TASK gives interstitial O near the interface of amorphous ZrO2 on amorphous Al2O3 (0.2 Å into the amorphous Al2O3 from interface 2, bonded to 1 Al + 1 O + 2 Zr at charge 0, bonded to 2 Al + 1 Zr at charge -2) (remark: one site in one model; a metastable level in HSE06; the same calculation in HSE06 missed its lab check) a (0/-1) charge transition level above the VBM of amorphous ZrO₂ of 1.50 eV.
rev-vdW-DF2 gives the band of the O-H stretch of weakly hydrogen-bonded OH bonded to Hf and Si (one mode per cell) at the reacting site after the step O-Hf(OMe)3* + H2S → O-Hf(OMe)2(SH)* + MeOH (earlier: Hf(OMe)4 monomer binds at O-H and loses OMe as MeOH) on α-cristobalite SiO2(101) with 4.9 single silanols per nm² (1.6 nm² cell) (remark: such values missed their lab check in r2SCAN+rVV10; the product may have lower forms) a harmonic frequency of 3468 cm^-1.